When interstitial H in non-crystalline In-Ga oxide of metal ratio In:Ga = 1:1 (N = 180 atoms, sample 4) is calculated with HSE06 + transition-state theory with r²SCAN prefactors (remark: a learned potential made the glass; the activation energy is too high, to judge by measurements), the base-10 logarithm of the diffusivity prefactor D0 in cm²/s in the +1 charge state, 100–400 °C is -1.4.
When Ni at the Ru/TiN coincidence phase boundary, (0001) plane of Ru against the N-terminated (111) plane of TiN (solute occupying an Ru site 0.8 Å from the interface plane, one per 1.01 nm², surface cells matched 16:13, rotated by 13.9°, TiN strained 0.3% and 0.3%) is calculated with r²SCAN (remark: not checked against measurements; an idealized interface, with no sites tried inside the TiN), the energy change on moving the solute from a substitutional site in bulk Ru to the segregation site is -0.46 eV.
We ran r²SCAN+rVV10 on the reaction Si-Si + CH3OH → Si-OCH3 + H-Si of one molecule with one Si-Si bond in hydrogenated amorphous silicon carbide (a-SiC:H, 42 at.% H, Si40C44H60 cell) (at one 2.39 Å bond picked for a low transition state, with the attacked Si bonded to 2 C and 2 Si, and the leaving Si to 1 H, 2 C and 1 Si at angles of 98°, 116° and 116° to the bond, at the transition state) (remark: the glass is a bond-switching model) and found that its attacked-Si Bader charge is 1.85 e, its leaving Si Bader charge is 1.76 e, its Bader charge on the O atom of the molecule is -1.29 e and its Bader charge on the transferred H atom is 0.41 e.
We ran r²SCAN on a complex of Ga-site B and Ga-site In (B_Ga–In_Ga) in gallium nitride (charge 0, C1 symmetry, local vibrational mode: the 2nd highest of 7 found about its light atoms) (remark: the defect has a further local mode, which wasn't calculated; may lie within the host's longitudinal optical band) and found that its harmonic frequency is 762 cm-1 and its harmonic wavenumber ν̃ after ¹¹B → ¹⁰B isotope substitution of the defect boron atom is 776 cm-1.
We ran GGA-PBEsol on the band of the rock of CH3 bonded to Si (mixed with the bend of OH bonded to two Al; the highest in wavenumber of 3 such; 3 modes per cell) at the reacting site before the step O-SiMe3* + TiCl4 → O-TiCl3* + SiMe3Cl (earlier: SiMe3(NMe2) binds at O-H and loses NMe2 as HNMe2) on hydroxyl-terminated α-Al2O3(0001) (15.3 μ-OH/nm²) (1.4 nm² per periodic cell) (remark: not checked against measurements) and found that its surface-normal component of the infrared intensity per cell is 14 km/mol.
We ran r²SCAN on r²SCAN+rVV10 geometries on an N atom (in C2H6N; bonded to 2 C, and to Ga and In of the surface) of the adsorbed product of the step Hf(NMe2)3* → Hf(NMe2)2* + NMe2* (earlier: Hf(NMe2)4 dissociates at its bond to NMe2) on bare amorphous InGaZnO4 (coverage 0.86 per nm²) (remark: one small patch, and a learned potential made the glass; the product may have lower forms) and found that its Q_Bader of N (ground state) is -1.27 e, its final-state Bader charge of N, including the core-hole charge is -1.19 e and its core-hole-induced increase in the adsorbate's Bader electron count (overestimates CT) is 0.33.
We ran r²SCAN+rVV10//rev-vdW-DF2 on the reaction CH3CH(CH3)OH* → CH3CH(CH3)O* + H* on Ru(0001) precovered with 2.9 CH2CHCH2 per nm² (1.02 nm² cell) (remark: the same calculation in rev-vdW-DF2 missed its lab check on clean surfaces' barriers) and found that its activation energy from the adsorbed reactant is 0.48 eV.
When Al-site Be (Be_Al) in tetragonal Ru2Al3 in I4/mmm (lowest-energy inequivalent site) is calculated with r²SCAN, the Bader charge on Be is 1.45 e, the atomic magnetic moment of beryllium is 0 μB, the relaxation volume is -5.0 Å^3, the shortest Be-Ru interatomic distance is 2.39 Å and the shortest Be-Al interatomic distance is 2.59 Å.